Calculated properties

With BEEF-vdW, we obtain for Ba₃Na₃AsSb₂ (space group P6̄2m, #189) (remark: doubtful: it includes the strain energy of another functional's geometry) an enthalpy of formation of -0.9 eV atom⁻¹.